DFT results

PBEsol predicts that beta-LiAg (1 1 0) (space group Pm-3m) (8.8 Å film) (remark: doubtful) has an average DOS within approximately ±0.2 eV of the Fermi level of 0.318 states/eV per atom.